Calculated properties

## OH-terminated α-cristobalite SiO2(101) with 4.9 single Si-OH groups per nm², band of the bend of OH bonded to Si (mixed with the motion of the slab's own bonds; the lower in wavenumber of 2 such; one mode per cell) at the reacting site after the step Ru(chd)(CO)3 → Ru(chd)(CO)2* + CO (chd = 1,3-cyclohexadiene), 1.6 nm² cell
PBEsol results
remark: such values missed their lab check in r2SCAN+rVV10; the product may have lower forms
harmonic wavenumber: 816 cm-1